| crystal | space group | theory | result |
|---|---|---|---|
| orthorhombic Sn₇Ni₂La₃ | Cmmm, #65 | r²SCAN | volume-normalised absorption cross-section of a small spherical particle in water over 400–700 nm 15 μm²/μm³; volume-normalised absorption cross-section of a small spherical particle in water over 700–1350 nm 4.8 μm²/μm³ |
| (ClO2)NbF6 | Pmmn | r²SCAN + spin-orbit coupling | r2SCAN band gap with spin-orbit coupling 3.00 eV |